| Compound | Space group | Case | Theory | Remark | Result |
|---|---|---|---|---|---|
| Al4 Pd5 Y1 | #123 | uniaxially strained by +1.5% along [100] | HISS | doubtful | near-Fermi-level density of states (DOS, window half-width ≈ 0.2 eV) 0.301 states/eV per atom |
| NbTa7 | P4/mmm | - | GAM | - | near-Fermi-level density of states (DOS, window half-width ≈ 0.2 eV) 1.355 states/eV per atom |
| Mn1 Ru1 Si4 | #123 | - | r²SCAN | - | near-Fermi-level density of states (DOS, window half-width ≈ 0.2 eV) 0.431 states/eV per atom |
| TiSnPtSe6 | P3m1 | -1% uniaxial strain along [1-100] | rev-vdW-DF2 | - | near-Fermi-level density of states (DOS, window half-width ≈ 0.2 eV) 0.239 states/eV per atom; energy relative to the unstrained structure 0.727 meV atom⁻¹; σ_uniaxial (tensile > 0) -0.990 GPa |
| B2 Ga2 Ru3 | #65 | - | optB88-vdW | - | near-Fermi-level density of states (DOS, window half-width ≈ 0.2 eV) 0.491 states/eV per atom |
| In1 La5 Se4 | #87 | +2% [110] uniaxial strain, lateral dimensions fixed | GGA-PBEsol | - | near-Fermi-level density of states (DOS, window half-width ≈ 0.2 eV) 0.494 states/eV per atom; energy relative to the unstrained structure 4.316 meV atom⁻¹; σ_uniaxial (tensile > 0) 2.405 GPa |
| Ca1 Ni1 Si2 | #194 | +2% [0001] uniaxial strain, lateral dimensions fixed | r²SCAN | - | near-Fermi-level density of states (DOS, window half-width ≈ 0.2 eV) 0.293 states/eV per atom; energy relative to the unstrained structure 2.399 meV atom⁻¹; σ_uniaxial (tensile > 0) 2.176 GPa |
| Fe1 H1 O1 Se1 | #6 | (010) plane strained biaxially by -3%, remaining dimensions unchanged | r²SCAN | - | near-Fermi-level density of states (DOS, window half-width ≈ 0.2 eV) 0.198 states/eV per atom; largest on-site spin moment 3.813 μB; energy relative to the unstrained structure 8.082 meV atom⁻¹; mean in-plane stress σ_∥ (positive = tensile) -3.210 GPa |
| Co2 Hf1 Si2 | #139 | +3% [110] uniaxial strain, lateral dimensions fixed | r²SCAN | - | near-Fermi-level density of states (DOS, window half-width ≈ 0.2 eV) 0.505 states/eV per atom; σ_uniaxial (tensile > 0) 10.10 GPa |
| Ag2 Co5 Ir1 | #38 | uniaxially strained by +1% along [001] | HSE | doubtful: the run may have ended in a false, metastable or unconverged electronic or spin state | near-Fermi-level density of states (DOS, window half-width ≈ 0.2 eV) 0.319 states/eV per atom; spin polarization near the Fermi level -44.08 %; largest on-site spin moment 2.254 μB |
| In1 Sb2 Sn1 | #123 | (001) biaxial strain, ε = -3% | r²SCAN+D3(BJ) | doubtful: the k-mesh, or the interpolation on it, may be too coarse | near-Fermi-level density of states (DOS, window half-width ≈ 0.2 eV) 0.429 states/eV per atom; avg. Fermi velocity v_F 10.06 10⁵ m/s |
| Cu1 Ga3 Y2 Zn4 | #115 | (100) biaxial strain, ε = -1% | r²SCAN | doubtful | near-Fermi-level density of states (DOS, window half-width ≈ 0.2 eV) 0.305 states/eV per atom |